Computed values

Calculations on Ca3N6W2 (I4/mmm, tetragonal) with DFT (r2SCAN) yield an electronic DOS in a window of about ±0.4 eV centered on the Fermi energy of 0.080 states/eV per atom.
Calculations on Ta6MoW4Ni (Imm2) with BEEF-vdW yield an electronic DOS in a window of about ±0.4 eV centered on the Fermi energy of 0.766 states/eV per atom.